Calculated properties

HSE06 on r²SCAN geometries predicts that a Ga atom (bonded to 4 O; 3.96 Å from the defect) at an O vacancy holding one H (charge -1; as H on metal; the missing O was bonded to 3 In and 1 Ga; nearest metals Ga at 1.5 Å, Zn at 1.9 Å, Ga at 2.2 Å, Zn at 3.2 Å and Ga at 3.3 Å) in amorphous InGaZnO4 (remark: such values missed their lab check; a learned potential made the glass; metals trap two of the electrons, and in HSE06 such forms are almost never as stable as charge +1) has a NQCC C_Q for Ga-71 of -14.9 MHz.
r²SCAN gives a Ga atom (bonded to 4 O; 2.30 Å from the defect) at an O vacancy holding one H (charge -1; as H on metal; the missing O was bonded to 2 Ga and 1 Zn; nearest metals Zn at 1.2 Å, Ga at 1.8 Å, Ga at 2.2 Å, Zn at 3.1 Å and Zn at 3.6 Å) in a-In–Ga–Zn–O with cation ratio In:Ga:Zn = 1:3:2 (remark: such values missed their lab check; a learned potential made the glass; metals trap two of the electrons, and in HSE06 such forms are almost never as stable as charge +1; includes a lasting rearrangement of the glass) a NQCC C_Q for Ga-71 of 13.7 MHz and an electric field gradient asymmetry parameter of 0.47.
LAK on r²SCAN geometries predicts that a Ga atom (bonded to 4 O at 1.82 to 1.90 Å) (the lower in coupling of 2 such) in Ga2O3 (amorphous) (sample 1, generated by quenching, no defect introduced) (remark: such values missed their lab check; a learned potential made the glass) has a NQCC C_Q for Ga-71 of 16.8 MHz.
HSE06 on r²SCAN geometries gives a Ga atom (bonded to 4 O; 2.90 Å from the defect) at an O vacancy (charge +2; the missing O was bonded to 1 In and 2 Ga; nearest metals Ga at 2.4 Å, In at 2.5 Å, Ga at 2.9 Å, Ga at 2.9 Å and Ga at 3.3 Å) in a-In–Ga–Zn–O with cation ratio In:Ga:Zn = 1:4:1 (remark: such values missed their lab check; a learned potential made the glass) a NQCC C_Q for Ga-71 of -11.4 MHz.
LAK on r²SCAN geometries gives a Ga atom (bonded to 4 O; to 5 O without the defect; 3.97 Å from the defect) at an O vacancy holding one H (charge +1; as H on metal; the missing O was bonded to 1 In, 2 Ga and 1 Zn; nearest metals Ga at 1.8 Å, Ga at 2.1 Å, In at 2.2 Å, Zn at 2.4 Å and Zn at 3.6 Å) in amorphous In-Ga-Zn oxide (In:Ga:Zn = 1:2:1) (remark: such values missed their lab check; a learned potential made the glass) a NQCC C_Q for Ga-71 of -15.5 MHz.
HSE06 on r²SCAN geometries gives a Ga atom (bonded to 4 O; 3.91 Å from the defect) at interstitial H (charge +1; as a hydroxyl; nearest metals In at 2.5 Å, Zn at 2.5 Å, In at 2.7 Å, In at 2.7 Å and Zn at 2.7 Å) in a-In–Ga–Zn–O with cation ratio In:Ga:Zn = 1:1:2 (remark: such values missed their lab check; a learned potential made the glass) a NQCC C_Q for Ga-71 of 25.0 MHz.
HSE06 on r²SCAN geometries gives a Ga atom (bonded to 4 O; 3.52 Å from the defect) at interstitial H (charge +1; as a hydroxyl; nearest metals In at 2.6 Å, Ga at 2.8 Å, In at 2.8 Å, Ga at 3.0 Å and Ga at 3.0 Å) in amorphous In-Ga oxide (In:Ga = 1:1) (remark: such values missed their lab check; a learned potential made the glass) a NQCC C_Q for Ga-71 of 18.9 MHz.